DFT results

According to r2SCAN+rVV10, a free-standing (100) film of 8 cation layers cut from anatase (I41/amd) TiO2 (2×1 cell, with 2 H2O taken up on each face per 72 Å² cell) (remark: not checked against measurements; these methods wrongly put other TiO2 phases below rutile) has a total energy referenced to the bulk P42/mnm rutile phase and isolated H2O molecules (T = 0 K) of 139.7 meV per cation and a total energy of the uncleaved crystal relative to that of bulk rutile (space group P42/mnm) of -4.3 meV per cation.